[GGA-PBEsol] AgCo2Ir (space group R-3m): computed band gap = 0.00 eV